Calculated properties

Calculations on Ag3AuCd2O8 in P-1 with WC (remark: doubtful: it includes the strain energy of another functional's geometry) yield an alloy formation enthalpy from the I41/a parent compounds Ag$_{2}$CdO$_{4}$ and Au$_{2}$CdO$_{4}$ of -3.200 meV atom⁻¹.

Calculations on GaZnPdCa in R3m, rhombohedral with DFT-PBEsol yield an E$_{f}$ of -0.53 eV per atom.

With PET-OMAD-S (machine-learned potential), we obtain for Se substituting for Te in Sc4CuTe in P21/m (1 in 4) a substitution energy of -0.58 eV.

With DFT (r2SCAN), we obtain for SnSSe in F$\bar{4}$3m, cubic a unit-cell edge length a of 10.70 Å.

With rVV10, we obtain for Br substituting for Cl (site 1 of 2) in Bi2STeCl2 in P3m1 (1 in 8) a substitution energy of 0.23 eV.

With mBEEF, we obtain for ordered SrPb$_{2}$Te$_{1.5}$Se$_{1.5}$ in C2/m, monoclinic (remark: doubtful: it includes the strain energy of another functional's geometry) an E$_{f}$ of -1.00 eV per atom.

With hybrid DFT (HSE06), we obtain for the B$_{i}$[0] defect in W$_{2}$La$_{3}$N$_{6}$ in I4/mmm, tetragonal (33-atom cell) a DOS near E$_{F}$ (about ±0.4 eV) of 0.185 states/eV per atom.

Calculations on the (100) surface plane of IrTa in I4$_{1}$/amd, tetragonal (9.7 Å film) with r2SCAN+rVV10 yield a vacuum work function of 4.65 eV.

Experimentally, bulk Sc2S3 (Fddd) has a band gap of 2.8 eV. With DFT-PBEsol, we obtain for the (010) surface plane of scandium(III) sulfide in Fddd, orthorhombic (10.3 Å film) a calculated min. direct gap of 1.044 eV.

Calculations on the Cd$_{Ca}$ defect in InPt$_{2}$Ca in P6$_{3}$/mmc, hexagonal (1 in 8) with N12 yield a DOS near E$_{F}$ (about ±0.4 eV) of 0.408 states/eV per atom.

Calculations on the (010) surface plane of InSb$_{2}$Se in P$\bar{1}$, triclinic (7.0 Å film) with sX-LDA yield an E$_{vac}$ − E$_{CBM}$ of 3.86 eV.

Calculations on the Cu$_{i}$[0] defect in ordered In$_{0.5}$Ga$_{0.5}$As$_{0.5}$Sb$_{0.5}$ in P$\bar{4}$m2, tetragonal (32-atom cell) with DFT (r2SCAN) yield a largest displacement magnitude among host-lattice atoms of 0.174 Å.

Calculations on Ru$_{2}$BaO$_{6}$ in Pbam, orthorhombic with SevenNet-l3i5 (machine-learned potential) yield a lowest zone-centre optic mode frequency (negative when imaginary) of 55.18 cm^-1.

With DFT (r2SCAN), we obtain for the V$_{Ag}$[0] defect (site 2 of 2) in AgSAsO in P2$_{1}$, monoclinic (32-atom cell, from the pure elements) a formation energy E$_{f}$ of 0.91 eV.

With MACE-MPA-0 (machine-learned potential), we obtain for Sn$_{2}$NiFeV$_{2}$ in I$\bar{4}$2d, tetragonal a bulk modulus of 125 GPa.

With hybrid DFT (HSE06), we obtain for AlNi$_{3}$La$_{2}$Ge$_{4}$ in C222, orthorhombic a DOS near E$_{F}$ (about ±0.4 eV) of 0.315 states/eV per atom.

Calculations on ZnSr$_{4}$Ba in P4/mmm, tetragonal with DFT (r2SCAN) yield a DOS near E$_{F}$ (about ±0.2 eV) of 1.280 states/eV per atom.

With HISS+SOC, we obtain for the (11$\bar{2}$0) surface plane of ordered Mg$_{0.4}$Zn$_{0.6}$Se$_{0.4}$Te$_{0.6}$ in R3m, rhombohedral (8.5 Å film) a calculated VBM–CBM gap of 2.88 eV.

Calculations on Cd3Pb5Sn2Se4Te6 in C2 with DFT (r2SCAN) yield an average bond length from Pb to its 6 closest atoms of 3.170 Å and an average bond length from Cd to its 6 closest atoms of 3.075 Å.

Calculations on the (010) surface plane of ReMn$_{3}$O$_{6}$ in P2$_{1}$/c, monoclinic (5.2 Å film) with DFT-PBEsol (remark: not the ground state) yield a total magnetic moment per atom of 1.38 μB per atom.

Calculations on the (110) surface plane of ordered Mg$_{0.5}$Cd$_{0.5}$S$_{0.5}$Se$_{0.5}$ in Pmn2$_{1}$, orthorhombic (10.8 Å film) with rev-vdW-DF2 yield an E$_{vac}$ − E$_{CBM}$ of 4.27 eV.

With DFT (r2SCAN), we obtain for a neutral aluminum-on-bismuth antisite in Bi2AlZr3Hf3 in No. 189 (simulation box of 27 atoms) a DOS near E$_{F}$ (about ±0.4 eV) of 0.539 states/eV per atom.

With hybrid DFT (HSE06), we obtain for Mo$_{3}$V in Immm, orthorhombic a calculated VBM–CBM gap of 0.00 eV.

Calculations on Al$_{7}$AuLa$_{2}$ in P4mm, tetragonal with MS-PBEl yield a DOS near E$_{F}$ (about ±0.4 eV) of 0.373 states/eV per atom.

Calculations on ordered K$_{0.5}$Rb$_{0.5}$AgO$_{2}$ in Amm2, orthorhombic with optPBE-vdW (remark: doubtful) yield a harmonic mean of the directional hole effective masses of 4.144 mₑ.

With DFT (r2SCAN), we obtain for a thin (10$\bar{1}$0)-oriented layer of Cu$_{4}$Mn$_{3}$Ge$_{2}$ (about 12 Å thick (on the ordered crystal's own axes), with Pd for the outermost Cu) a vacuum work function of 4.47 eV.

Calculations on the (100) surface of Na4InBr5 in I4/m (9.6 Å film) with r2SCAN+D4 yield a surface energy of 0.19 J m⁻².

Calculations on the (010) surface of FrRbCu2Te2 in Cm (8.7 Å film) with DFT-PBEsol yield an ionization potential (IP) of 4.01 eV.

Calculations on the V$_{Ru}$[0] defect in Cu$_{5}$Ru in C2/m, monoclinic (30-atom cell, Ru-rich) with MACE-MPA-0 (machine-learned potential) yield a formation energy E$_{f}$ of 0.31 eV.

With hybrid DFT (HSE06), we obtain for Hg$_{3}$S$_{2}$Se in Cc, monoclinic a calculated min. direct gap of 0.181 eV.

Calculations on the (111) surface plane of Ni$_{6}$Pd$_{2}$N in Fm$\bar{3}$m, cubic (16.9 Å film) with hybrid DFT (HSE06) (remark: doubtful: it includes the strain energy of another functional's geometry) yield a surface energy of 1.72 J m⁻².

As measured, bulk LiIO3 (P63) has a band gap of 4.37 eV (298 K). With DFT-PBEsol, we obtain for the (10$\bar{1}$0) surface plane of hexagonal lithium iodate (4.7 Å film) a calculated VBM–CBM gap of 4.42 eV.